First-principles data

When vacancy-assisted Ta migration in cubic AuAl$_{2}$ (Fm$\bar{3}$m, cubic) (on Al's site, paired with a vacancy of Al, rich limits set by the pure elements or spontaneous vacancies, ignoring other compounds) is calculated with RPBE on r²SCAN geometries (remark: the same calculation in r2SCAN missed its lab check; diffusion in real samples may be far faster), the Au-rich activation energy for diffusion via equilibrium vacancies is 1.89 eV and the Al-rich activation energy for diffusion via equilibrium vacancies is 2.52 eV.

We ran HSE06 ΔSCF on r²SCAN geometries on a Ga atom (neighbours O at 1.89, 1.91, 1.94 and 1.99 Å; H at 1.67 Å; nearest metal Ga at 2.88 Å; 1.67 Å from the defect) at interstitial H (charge -1; as H on metal; nearest metals Ga at 1.7 Å, Zn at 1.7 Å, Zn at 2.7 Å, Ga at 3.3 Å and Ga at 3.3 Å) in InGaZnO$_{4}$ in the amorphous state (remark: not checked against measurements; a learned potential made the glass; usually not the lowest form at this charge; includes a lasting rearrangement of the glass; without the cell's charged background, about 0.2 eV higher per unit of positive charge) and found that its Ga 2p chemical shift in binding energy, referenced to the average of all Ga sites in the defect-free film is 0.00 eV.